DFT results

With LDA on r2SCAN geometries, we obtain for the (111) CTB in GaAs (space group F$\bar{4}$3m, no. 216) (rotational twin, ε$_{zz}$ = +3% (z normal to the twin plane), with the work term at that fixed stress included) a step in an electron's potential energy across the fault (going towards the cation face) of -0.005 eV. With r²SCAN, we obtain for a free-standing 0.83 nm thick (100) film of IrSi (space group Pnma) (9 atomic layers, both faces Si-terminated and cut 1.00 Å above the next Ir layer, 300 K, current along [010]) (remark: not checked against measurements) a ballistic conductance per width of 6.04 G₀/nm, a ballistic conductance per cross-sectional area of 0.562 ×10¹⁵ S/m², a ratio to the bulk's ballistic conductance per area of 0.826 and a ratio to the bulk's conductivity (at the same constant relaxation time) of 0.568. With RPBE on r2SCAN geometries, we obtain for Al substituting for Ru in amorphous Ru$_{50}$Ta$_{50}$ (site average) (remark: not checked against measurements; a learned potential made the glass; only 1 site gave a value; sites were chosen for an easy hop of the host's atom) a binding energy to a neighbouring Ru vacancy (positive if they attract) of -0.05 eV and a barrier to hop into a neighbouring Ru vacancy of 0.82 eV. With r2SCAN+rVV10//rev-vdW-DF2, we obtain for *CH$_2$CCH + *O → *CHCCH + *OH on Mo(110) (remark: the same calculation in rev-vdW-DF2 missed its lab check) an activation barrier from the separately adsorbed reactants of 1.55 eV.